Computed values

CoCuSi2 (cobalt copper silicide) (No. 31), (0 1 0) surface plane, film 15.5 angstroms in thickness / DFT (PBEsol) / vacuum work function: 4.78 eV
CoPdNi intermetallic (No. 156), (11-20) surface plane, film 3.9 angstroms in thickness / DFT (PBEsol) / vacuum work function: 4.69 eV
VWN2 (vanadium tungsten nitride) (No. 44), (1 0 0) surface plane, film 5.7 angstroms in thickness / r2SCAN meta-GGA / vacuum work function: 4.58 eV
TaHfS2Te2, neutral missing Hf atom in a sheet, 36-site supercell / DFT (PBE) / vacuum work function: 4.86 eV
TiIrSi2 (titanium iridium silicide) (No. 11), (0 1 0) surface plane, film 6.0 angstroms in thickness / DFT (PBEsol) / vacuum work function: 4.71 eV
L10 NiFe (P4/mmm), (110) surface, 3.5 Å film / DFT (PBEsol) / vacuum work function: 4.70 eV
HfZrRu2Sb2 (hafnium zirconium ruthenium antimonide) (No. 160), (11-20) surface plane, film 4.4 angstroms in thickness / DFT (PBEsol) / vacuum work function: 3.97 eV
orthorhombic AgF2, two-dimensional structure, 1L / PBE+D3(BJ) / vacuum work function: 7.07 eV
CaBi2 intermetallic (No. 63), (0 0 1) surface plane, film 11.3 angstroms in thickness / r2SCAN meta-GGA / vacuum work function: 3.92 eV
MoOs intermetallic (No. 187), (11-20) surface plane, film 6.9 angstroms in thickness / DFT (PBEsol) / vacuum work function: 4.38 eV
TiSSe (No. 156), two-dimensional structure, 3-layer-thick film / DFT (PBEsol) (remark: doubtful) / vacuum work function: 5.49 eV
Ru2Si (ruthenium silicide) (No. 62), (0 0 1) surface plane, film 7.4 angstroms in thickness / DFT (PBEsol) / vacuum work function: 4.73 eV
CoIrGeSi (No. 4), (1 0 0) surface plane, film 9.3 angstroms in thickness / DFT (PBE) / vacuum work function: 4.56 eV
Li3In (Fm-3m), (110) surface, 9.4 Å film / DFT (PBE) / vacuum work function: 3.60 eV
Zr2CSi (No. 26), (0 1 0) surface plane, film 5.0 angstroms in thickness / r2SCAN meta-GGA / vacuum work function: 4.07 eV
rock salt TiN (No. 225), (0 0 1) surface plane, film 18.8 angstroms in thickness / DFT-LDA / vacuum work function: 3.25 eV; vs experiment: TiN (Fm-3m): work function 3.75 eV